First-principles data

Within DFT (r2SCAN), Ti4Ru8Sn3Ge [Pm-3m] is found to have a ΔE_mix vs. Fm-3m TiRu2Ge and Fm-3m TiRu2Sn of 10.54 meV/atom.